{"formula": "the gas-phase ion-pair formation e⁻ + Sn(NEtMe)3 → Sn(NEtMe)2⁻ + NEtMe⁺ (rearranged) + e⁻", "xc": "r2SCAN-D4//ωB97X-D3(BJ)", "remark": "not checked against measurements", "0 K thermochemical threshold energy [eV]": 5.58}